[GGA-PBEsol] Nb2AlC MAX phase [P6_3/mmc, No. 194], +3.6% uniaxial strain along [0001]: lattice constant a = 3.063 Å, lattice constant c = 14.34 Å, density = 6.407 g/cm³, mean distance to the nearest neighbour = 2.360 Å, shortest distance from C to its first shell of neighbours = 2.173 Å, longest distance from C to its first shell of neighbours = 2.173 Å; vs experiment: unstrained Nb2AlC (P63/mmc): a = 3.107, c = 13.888 Å (polycrystal, aluminium-poor samples), density 6.34 g/cm³ (polycrystal)
[GGA-PBEsol] W2Mo [P-3m1]: lattice constant a = 4.451 Å, lattice constant c = 2.724 Å, density = 16.48 g/cm³, mean distance to the nearest neighbour = 2.724 Å